First-principles data

| Compound | Symmetry | System | Theory | Remark | κ$_{lat}$ at 300 K with the defect modeled as a pure force-constant perturbation [W/mK] |
|---|---|---|---|---|---|
| 4H-carborundum | P6$_3$mc, no. 186 | In at the C position, 4H polytype, hexagonal (h) C site, charge +1, 2 unpaired electrons, no free-carrier scattering, 1e20 defects/cm³, averaged over directions | r²SCAN + T-matrix and Boltzmann transport | this method missed its lab check on dopants that give free carriers; the defect's scattering is probably a little low; leaves out scattering by the defect's spin or reorientation | 177 |